Calculated properties

gas-phase reaction IrH2F4 + H2 → IrH3F3 + HF
functional: ωB97X-D3(BJ)
H-H bond length (reacting bond, second reactant): 0.76 angstrom
Mayer bond index of the reacting H–H bond of the second reactant: 1.00